Computed values

We ran DFT (PBEsol) on the clean Σ9 (221)[1-10] symmetric tilt boundary of fcc Cu (tension normal to the boundary at 0 K, lateral lattice fixed, 40-site bicrystal, minimum width 2.5 Å, boundary spacing 12 Å, 450 eV cutoff) (remark: not checked against measurements; usually a few % past an instability) and found that its peak normal stress σ_max in an ab initio tensile test is 16.4 GPa.